Computed values

At the r2SCAN+rVV10 level, C₁₆H₁₄BrNO₂S₂ in No. 2 shows an EFG tensor eigenvalue Vzz for N of -7.51 ×10²¹ V/m², a η of the EFG at N of 0.15, an unsigned quadrupole coupling constant (QCC) of N of 3.71 MHz, a max. NQR freq. (N) of 2.92 MHz, an EFG tensor eigenvalue Vzz for Br of 74.7 ×10²¹ V/m² and a η of the EFG at Br of 0.09. At the r2SCAN+rVV10 level, ordered Cs₀.₅Rb₀.₅Se in No. 189 shows an unsigned quadrupole coupling constant (QCC) of Rb of 2.74 MHz and a max. NQR freq. (Rb) of 1.44 MHz. According to r2SCAN, Co2NiSi in I-4m2 has a L* of 83, a redness (a*) of -2, a CIE b* of 3 and a C* of 4. At the r2SCAN level, Nb₆BiS₈ in No. 147 shows a volume of 18.2 Å³/atom. At the HSE06 level, Ce₄N₂Te₃ in No. 12 shows a computed minimum direct energy gap of 1.07 eV. At the HSE06 level, C₂₆H₃₄N₄O₆S₂ in No. 2 shows a computed Eg of 4.26 eV. According to r2SCAN, Zn₅Pt₃Y₂ in No. 36 has a mean Bader effective charge QB of Y of 1.78 e, a mean Bader effective charge QB of Pt of -1.50 e and a mean Bader effective charge QB of Zn of 0.19 e. At the r2SCAN level, CoFeLaP₂ in No. 119 shows a bare Drude plasma energy of 3.78 eV, a minimum Drude plasma frequency over polarization directions of 3.66 eV, an energy of the lowest-lying plasmon of 16.40 eV, a solar-weighted absorptance of an optically thick sample of 46 %, a light transmittance τv of a 10 nm layer of 24 % and a spectral width of the indefinite-permittivity range of 0.00 eV. According to r2SCAN+rVV10, CsCrUS4 in P-1 has a formation energy per atom of -1.42 eV per atom. At the r2SCAN+rVV10 level, C11H17Br2N3Zn in P-1 shows a volume of 10.0 Å³/atom. According to r2SCAN, Pt₄La₃P₂ in No. 12 has a formation energy per atom of -1.42 eV per atom. At the r2SCAN level, PtNiTa₂ in No. 99 shows an electronic DOS at the Fermi energy of 0.43 per eV per atom. At the r2SCAN level, ULi₃S₄ in No. 13 shows a magnetic moment of 0.00 μB/atom. At the r2SCAN level, AgCaSrSi₃ in No. 69 shows a mean Bader effective charge QB of Sr of 1.39 e, a mean Bader effective charge QB of Ca of 1.42 e, a mean Bader effective charge QB of Ag of -0.73 e and a mean Bader effective charge QB of Si of -0.69 e. According to r2SCAN, RhNiLaSbP in No. 129 has a bare Drude plasma energy of 4.11 eV, a minimum Drude plasma frequency over polarization directions of 2.16 eV, an energy of the lowest-lying plasmon of 16.32 eV, a solar-weighted absorptance of an optically thick sample of 49 %, a light transmittance τv of a 10 nm layer of 38 % and a spectral width of the indefinite-permittivity range of 0.00 eV. According to r2SCAN, Ag₂SrBa₂ in No. 127 has a B0 of 21 GPa. At the r2SCAN level, NpB6 in Pm-3m shows a total DOS at the Fermi energy calculated with SOC of 0.23 per eV per atom. According to r2SCAN, PtFe₂Mo in No. 119 has a Mo 4d projected DOS at the Fermi level (states/eV per Mo atom) of 0.90, a Fe 3d projected DOS at the Fermi level (states/eV per Fe atom) of 0.65 and a Pt 5d projected DOS at the Fermi level (states/eV per Pt atom) of 0.19. According to r2SCAN, Zn₂Pt₄Pd₃ in No. 12 has a nearest-neighbour bond length d(Pd–Zn) of 2.61 angstrom, a nearest-neighbour bond length d(Pt–Zn) of 2.66 angstrom and a dNN(Pt–Pt) of 2.68 angstrom. According to r2SCAN, Cu₅RhY₆ in No. 65 has a L* of 70, a redness (a*) of 5, a CIE b* of 7 and a C* of 8. According to r2SCAN, CuRb₂F₄ in No. 64 has a Cu local moment of 0.76 Bohr magnetons. At the r2SCAN level, ZnAgPt₆ in No. 123 shows a ρλ along the worst axis of 8.03 ×10⁻¹⁶ Ω m². According to r2SCAN, IrZr₆N₄ in No. 63 has a ρλ along the worst axis of 34.2 ×10⁻¹⁶ Ω m². At the r2SCAN level, WPdB in Cmcm shows a ρλ along the worst axis of 20.9 ×10⁻¹⁶ Ω m².